methyl-terminated amorphous SiO₂ with residual OH (2.8 Si-CH₃ and 1.4 OH per nm²), a model of SiOCH, tris(tert-butoxy)(hydroxy)silane adsorbed, surface cell area 1.45 nm²; r2SCAN+rVV10 (remark: one patch of a glass that a learned potential made; the slab may have a lower form); change in the cell's dipole moment on adsorption (positive if its positive end points outward): 0.18 e Å; zero-point vibrational energy correction to E_ads: 0.06 eV; adsorption entropy ΔS_ads at 250 °C and 1 bar, harmonic approximation: -230 J/(mol K)